Calculated properties

Task: estimate the DFT (PBEsol) result for CrO in P4_2/mmc ((001) plane strained biaxially by -0.8%).
Answer: largest spin moment on one atom 2.995 μB, magnetocrystalline anisotropy (positive for an easy axis) -0.087 meV/atom, magnetocrystalline anisotropy per volume (positive for an easy axis) -1.306 MJ/m³, orbital moment of the most magnetic element -0.014 μB, energy relative to the unstrained cell 0.584 meV/atom and mean in-plane stress, positive in tension -0.832 GPa

Task: estimate the DFT (PBEsol) result for CrNbTi2C3 in Cm (in the Ti2TaNbC3 lattice).
Answer: mean distance to the nearest neighbour 2.077 Å and mean distance from the Cr site to its 4 nearest neighbours 2.050 Å